First-principles data

According to r2SCAN, a neutral nickel-on-cobalt antisite defect (Ni_Co) in CoNi5Si6 (Pmm2, orthorhombic) (48-atom cell) has a density of states within about 0.4 eV of the Fermi energy of 0.240 states/eV per atom. At the PBEsol level, MgSc2Hf (R-3m, rhombohedral) shows an elastic constant C13 of 22.37 GPa, an elastic constant C33 of 134.9 GPa, an elastic constant C44 of 28.72 GPa, a Voigt-Reuss-Hill Poisson ratio ν_VRH of 0.289, a longitudinal sound speed in the polycrystalline material of 4.282 km/s and a polycrystalline shear wave velocity of 2.332 km/s. At the BEEF-vdW level, Ta2Nb2Cr6CoNi (P2/m, monoclinic) (remark: doubtful: the cells may be in different spin or electronic states, so their differences needn't come from the stated change) shows a density of states within about 0.4 eV of the Fermi energy of 1.261 states/eV per atom. At the r2SCAN level, Mn2AuS4 (Fd-3m) shows a density of states within about 0.4 eV of the Fermi energy of 0.389 states/eV per atom, an electron spin polarization in an energy window around EF of 91.53 % and a largest atomic spin magnetic moment of 3.702 Bohr magnetons. At the PBEsol level, zirconium on the hafnium site (Zr_Hf) in HfTa5C6 (P-3m1, trigonal) (1 in 4) shows a substitutional energy of 0.14 eV. At the HSE06 level, molybdenum on the titanium site (Mo_Ti) in H-phase Ti2AlC (1 in 16) shows a density of states within about 0.4 eV of the Fermi energy of 0.291 states/eV per atom. At the r2SCAN level, a neutral hydrogen interstitial defect (H_i) in Cu2Cr3AsS8 (R-3m, rhombohedral) (28-atom cell, from the pure elements) shows an E_f of 0.35 eV. According to SG4, the Pt2Si3 (10-10) surface (P63/mmc, hexagonal) (6.8 Å film) has a density of states within about 0.2 eV of the Fermi energy of 0.580 states/eV per atom. According to r2SCAN-L, niobium on the hafnium site (Nb_Hf) in Sr2HfSnO6 (P21/c, monoclinic) (1 in 4) has a theoretical largest spacing between adjacent energy levels near the Fermi level of 3.402 eV and a theoretical E_LUMO − E_HOMO of 0.572 eV. According to rev-vdW-DF2, W substituting for Nb (site 2 of 2) in PtTiNb2S8 (P3m1) (1 in 8) has a density of states within about 0.4 eV of the Fermi energy of 0.374 states/eV per atom. According to PBEsol, cadmium on the gallium site (Cd_Ga) in Au3Ag3Ga (P63/m, hexagonal) (1 in 4) has a substitutional energy of -0.08 eV. At the rMS-RPBEl level, Ti3Ru (Immm) shows a density of states within about 0.2 eV of the Fermi energy of 1.051 states/eV per atom and an average vF of 2.668 10⁵ m/s.